Simulation summary

PBE gives a neutral As interstitial in GaIn3PAs3 (space group Amm2) (32-atom cell, from the pure elements) an E$_{form}$ of 2.42 eV.

PBE gives neutral interstitial copper (Cu$_{\mathrm{i}}$) in YAgO$_2$ (space group P6$_3$/mmc) (supercell size: 32 atoms, reference: pure elements) (remark: doubtful: it includes the strain energy of another functional's geometry) an E$_{form}$ of 2.31 eV.

RPBE predicts that a neutral strontium vacancy (V$_{\mathrm{Sr}}$) in AuSrSi$_3$ (space group I4mm) (supercell size: 25 atoms, reference: pure elements) (remark: doubtful: it includes the strain energy of another functional's geometry) has an E$_{form}$ of 3.08 eV.

PBE predicts that a neutral nitrogen vacancy (V$_{\mathrm{N}}$) (site 4 of 4) in Ga$_3$InN$_4$ (space group Pm) (supercell size: 32 atoms, reference: pure elements) has an E$_{form}$ of 1.90 eV.

r2SCAN gives neutral interstitial oxygen (O$_{\mathrm{i}}$) in TiBaO$_3$ (space group Amm2) ((001) biaxial strain ε = +2.4%, 30-atom cell, relative to the pure elements) (remark: doubtful: it includes the strain energy of another functional's geometry) an E$_{form}$ of 2.36 eV.

PET-OMat-S (machine-learned potential) predicts that a neutral antimony vacancy (V$_{\mathrm{Sb}}$) (next to 4 Al) in Al$_3$Ga$_2$As$_3$Sb$_2$ (space group Cm) (supercell size: 30 atoms, reference: pure elements) has an E$_{form}$ of 2.55 eV.

PBE gives a neutral strontium vacancy (V$_{\mathrm{Sr}}$) in NbTiSr$_2$O$_6$ (space group I4/m) (supercell size: 30 atoms, reference: pure elements) an E$_{form}$ of 3.18 eV.

PBE gives a neutral S vacancy (site 1 of 5) in a sheet of Sc4SeS5 (30-atom cell, from the pure elements) an E$_{form}$ of 3.11 eV.

PBEsol gives a neutral selenium vacancy (V$_{\mathrm{Se}}$) (site 1 of 3) in a sheet of Mo$_4$Se$_7$S (supercell size: 36 atoms, reference: pure elements) an E$_{form}$ of 2.60 eV.

MACE-MPA-0 (machine-learned potential) gives neutral interstitial oxygen (O$_{\mathrm{i}}$) in In$_2$CO (space group R3m) (supercell size: 28 atoms, reference: pure elements) an E$_{form}$ of -2.35 eV.

rev-vdW-DF2 gives a neutral gallium vacancy (V$_{\mathrm{Ga}}$) (site 1 of 4) in Ga$_4$Se$_3$S (space group P3m1) (supercell size: 32 atoms, reference: pure elements) (remark: doubtful: it includes the strain energy of another functional's geometry) an E$_{form}$ of 2.19 eV.

PBE predicts that a neutral C interstitial in Ge2SiC (space group P3m1) (36-atom cell, from the pure elements) has an E$_{form}$ of 2.51 eV.

PBEsol gives a neutral aluminum vacancy (V$_{\mathrm{Al}}$) (next to 8 Al and 4 Ni) in Al$_3$Ni (space group Cmmm) (nickel-rich, 48 atoms/cell) an E$_{form}$ of 0.38 eV.

LDA predicts that a neutral tin vacancy (V$_{\mathrm{Sn}}$) in rhombohedral SnCdO$_3$ (supercell size: 40 atoms, reference: pure elements) has an E$_{form}$ of 11.47 eV.

r2SCAN+D3(BJ) predicts that neutral interstitial cadmium (Cd$_{\mathrm{i}}$) in β-H$_2$CdO$_2$ (+1% biaxial strain in the (0001) plane of the ordered structure, 45-atom supercell, referenced to the pure elements) (remark: doubtful: it includes the strain energy of another functional's geometry) has an E$_{form}$ of 2.30 eV.

PBE+D3 predicts that a neutral selenium vacancy in S1 Se1 Te1 Zn3 (space group P3m1) (supercell size: 24 atoms, reference: pure elements) (remark: doubtful: it includes the strain energy of another functional's geometry) has an E$_{form}$ of 3.38 eV.